DFT results

r²SCAN on r²SCAN+rVV10 geometries run on m-HfO₂ (1̄11) slab in vacuum (P21/c, 3 cation layers), H₂O coverage of 4 per 44 Å² on each side (remark: not checked against measurements; some molecules are loosely bound and turn easily; sensitive to the arrangement of H) finished: absolute vacuum-level difference between the two surfaces = 0.00 eV